First-principles data

| formula | symmetry | system | functional | remark | result |
|---|---|---|---|---|---|
| CuIn2Bi2 | C2/c, monoclinic | point defect In(Bi)^{×}, 30-atom cell, μ_i = μ_i(pure element) | r2SCAN meta-GGA | - | formation energy -0.20 eV |
| Y2Rh2Zn | Immm, orthorhombic | - | r2SCAN meta-GGA | - | density of states within about 0.2 eV of the Fermi level 0.489 states/eV per atom |
| FePd2SeS | Ima2, orthorhombic | - | r2SCAN meta-GGA | doubtful: it includes the strain energy of another functional's geometry | formation energy -0.22 eV per atom |
| BrCl (bromine(I) chloride) | Cmcm, orthorhombic | point defect Br(Cl)^{×}, 32 atoms per supercell | GW (G0W0@r²SCAN) | - | theoretical widest gap near the Fermi level 3.797 eV; theoretical gap between filled and empty levels 3.797 eV |
| Mg2PdZn5 | I4/mmm | - | MS-PBEl | - | density of states within about 0.4 eV of the Fermi level 0.310 states/eV per atom |
| ZrTa2Ir9 | P4/mmm | neutral Ir-on-Ta antisite, 24-atom cell, from the pure elements | HSE06 hybrid DFT | doubtful: it includes the strain energy of another functional's geometry | formation energy 4.70 eV |
| MnSb2O6 (manganese(II) antimonate) | P-31m, trigonal | point defect Mn(i)^{×}, 27 atoms per supercell | PBEsol+DMFT | - | largest lasting moment of a d shell in the paramagnet 4.836 μB; largest instantaneous moment of a d shell 4.853 μB |
| double perovskite Ba2ScSbO6 | - | point defect Sn(Sb), site fraction 1/4 | WC | doubtful | net spin moment of the cell 0.003 μB; largest spin moment on one atom 0.000 μB |
| Ba2Zn4Ga3Si | P-4m2 | neutral Ga vacancy (5-fold site), 30-atom cell, from the pure elements | BEEF-vdW | doubtful: it includes the strain energy of another functional's geometry | formation energy 1.47 eV |
| ZrGe3O8 | P2, monoclinic | - | SCAN | doubtful: it includes the strain energy of another functional's geometry | energy of mixing from GeO2 and ZrO2 in the Pbcn structure 44.54 meV/atom |
| Ba2LaAg6 | P6/mmm, hexagonal | (10-10) facet, 7.2-Å-thick slab | HSE12s | - | theoretical band gap 0.00 eV |
| ordered AlSb0.5P0.5 | P-4m2, tetragonal | - | optB88-vdW | - | volume 25.6 Å³ per atom |
| Ruddlesden–Popper Ba3Sn2O7 | - | point defect Hf(Sn), site fraction 1/4 | r²SCAN-L | doubtful: it includes the strain energy of another functional's geometry | substitution energy -6.08 eV |
| LiTl2TiCl6 | P-3m1, trigonal | - | DFT (PBEsol) | - | elastic constant C13 0.77 GPa; elastic constant C33 28.97 GPa; elastic constant C44 0.68 GPa; largest spin moment on one atom 0.809 μB; Poisson's ratio (Hill average) 0.344 |
| BaCuCrS3 | P21/m, monoclinic | - | r2SCAN meta-GGA | - | theoretical band gap 0.48 eV |
| Hf6AlAs2 | P-62m, hexagonal | (10-10) facet, 18.8-Å-thick slab | r²SCAN+SOC | - | density of states within about 0.2 eV of the Fermi level 0.618 states/eV per atom |
| L10 NiPt | - | point defect Zn(Pt), site fraction 1/16 | DFT (PBEsol) | - | density of states within about 0.4 eV of the Fermi level 1.475 states/eV per atom; spin polarisation near the Fermi level -32.29 %; net spin moment of the cell 14.73 μB; largest spin moment on one atom 0.663 μB |
| MnFe4Ni5 | P4/m, tetragonal | (110) facet, 7.8-Å-thick slab | DFT (PBEsol) | - | mean distance to the nearest neighbour 2.400 Å; distance between the film's outermost nuclei 6.883 Å; shortest distance between two atoms 2.336 Å |
| In3GaAs3Sb | Pmm2 | neutral Sb vacancy, 32-atom cell, from the pure elements | r2SCAN meta-GGA | - | formation energy 1.99 eV |
| Zr4ZnGa | I422 | - | DFT (PBEsol) | - | density of states within about 0.4 eV of the Fermi level 0.983 states/eV per atom |
| Cd4ZnS4Se | Imm2, orthorhombic | (010) facet, 6.1-Å-thick slab | DFT (PBEsol) | - | electron affinity 4.12 eV |
| PtIn5 | I4/mcm | (110) surface, 7.0 Å film | HSE06 hybrid DFT | - | density of states within about 0.2 eV of the Fermi level 0.360 states/eV per atom |
| In5AlAs2P2Sb2 | Pm | - | MN15 | doubtful: it includes the strain energy of another functional's geometry | energy of mixing from In5AlP4Sb2 and In5AlAs4Sb2 in the Pm structure 2.911 meV/atom |
| Ta3Nb4 | I4/mmm, tetragonal | (110) facet, 9.3-Å-thick slab | HSE06 hybrid DFT | - | work function 4.84 eV |
| delta-titanium(II) hydride | - | (111) facet, 12.6-Å-thick slab | DFT (PBEsol) | - | work function 4.27 eV |
| Tl2ZnF4 | I4/mmm, tetragonal | (001) facet, 20.7-Å-thick slab | GLLB-SC | - | theoretical smallest direct gap 6.638 eV |
| beta-manganese(IV) oxide | P42/mnm, tetragonal | point defect O(i)^{×}, 24 atoms per supercell | DFT (PBEsol) | - | largest shift of a host atom 0.347 Å |
| Ag3AuSn2Ti2Te8 | C2, monoclinic | - | r2SCAN meta-GGA | doubtful: the gap is so narrow that the bands may be inverted | hole mass (harmonic mean over directions) 0.227 m_e |
| Ti2GeN | R-3m, rhombohedral | point defect V(Ti)^{×}, 28-atom cell, μ_i = μ_i(pure element) | r²SCAN+rVV10 | - | formation energy 2.03 eV |
| ScIn2S4 | Imma, orthorhombic | - | r2SCAN meta-GGA | - | density of states within about 0.4 eV of the Fermi level 0.403 states/eV per atom |
| In4Ga3As4Sb3 | R3m, rhombohedral | point defect Te(As) (next to 4 Ga), x_Te = 25% | HSE06 hybrid DFT | - | theoretical gap between filled and empty levels 0.000 eV |
| BaLa2Zn3 | P4/mmm | - | optB88-vdW | doubtful: it includes the strain energy of another functional's geometry | formation energy -0.26 eV per atom |